Simulation summary

formula & system & functional & change in electronic energy from sextet to quartet [eV] \\
\hline
gaseous Fe(iPr-amd)2⁺ & sextet, cation of: bis(N,N'-diisopropylacetamidinato)iron & r2SCAN-D4//ωB97X-D3(BJ) & 0.21 \\